Simulation summary

- ZrSn<sub>4</sub>S<sub>2</sub>Se<sub>8</sub> [Cm, monoclinic], sheet, thickness 1 layer: r2SCAN+D3(BJ) E<sub>f</sub> -0.59 eV atom⁻¹
- Y<sub>2</sub>HfN<sub>3</sub> [P-3m1, trigonal], (10-10)-oriented surface, 8.6 Å thick film: BEEF-vdW near-Fermi-level density of states (DOS, window half-width ≈ 0.2 eV) 0.317 states/eV per atom
- TiNbMnRu [F-43m, cubic]: DFT (r2SCAN) near-Fermi-level density of states (DOS, window half-width ≈ 0.2 eV) 0.295 states/eV per atom, mean carrier speed at the Fermi energy 4.574 10⁵ m/s
- Ni<sub>2</sub>SnTe<sub>2</sub> [P6<sub>3</sub>/mmc, hexagonal], sheet, 2L: HSE06+D3(BJ) E<sub>vac</sub> − E<sub>F</sub> 5.16 eV
- CsGaCl<sub>3</sub> [P-1, triclinic], (010)-oriented surface, 19.9 Å thick film: HISS+SOC ionization potential 6.94 eV
- K<sub>2</sub>NaAg<sub>3</sub>C<sub>6</sub>N<sub>6</sub> [P-31m, trigonal], Na<sub>Ag</sub><sup>×</sup> center, 36-atom simulation cell, with respect to the elemental phases: PBEsol+D3(BJ) (remark: doubtful: it includes the strain energy of another functional's geometry) formation energy E<sub>f</sub> -1.41 eV
- MgHgSe2 [P21/m], Ag substituting for Hg, 1 in 8: hybrid DFT (HSE06) ΔE<sub>sub</sub> 0.96 eV
- KAs<sub>2</sub> [C2/m, monoclinic], (110)-oriented surface, 13.7 Å thick film: vdW-DF-cx (remark: doubtful: it includes the strain energy of another functional's geometry) E<sub>surf</sub> 0.59 J/m2